DFT results

MgGa2SSe3 in P1, +2% uniaxial strain along [001], other dimensions held by PET-OMAD-S (machine-learned potential) -> ΔE vs. the undeformed cell 2.145 meV atom⁻¹, tension-positive uniaxial stress 1.380 GPa